The reaction Al(acac)* + F* + Hacac(g) → Al(acac)2* + HF(g) at a top Al atom (originally bonded to 5 F) on non-crystalline AlF₃ (1.39 nm² cell) was studied in HSE06-D3(BJ)//r2SCAN+rVV10 (remark: not checked against measurements; crowded by its periodic images; one site of one small amorphous model), where its ΔE_uptake of the ligand equals -0.69 eV.